According to PBEsol on HSE06 geometries, a B–Sc defect pair (B_Si–Sc_Si) in 4H-silicon carbide in P6₃mc (4H polytype, charge -1, spin 1/2, on the hexagonal site of Si and the quasi-cubic site of Si, about Cs symmetry, nucleus: C with 1 B at 1.69 Å, 2 Si at 1.88 Å and 1 Sc at 2.15 Å, with the most spin) has an isotropic ¹³C hyperfine coupling a of 53.8 MHz, an axial ¹³C hyperfine coupling b (A∥ = a + 2b) of 44.9 MHz and a net spin on the atom (in its Voronoi cell) of 0.473 electrons.

According to PBEsol on HSE06 geometries, Re on a lattice site (Re_C) in diamond (carbon) (charge +1, spin 1, about Td symmetry, nucleus: C with 4 C at 1.54 to 1.56 Å, 2.97 Å from the atom with the most spin, mean of 12 alike) has an isotropic ¹³C hyperfine coupling a of -0.49 MHz, an axial ¹³C hyperfine coupling b (A∥ = a + 2b) of 0.64 MHz and a net spin on the atom (in its Voronoi cell) of 0.002 electrons.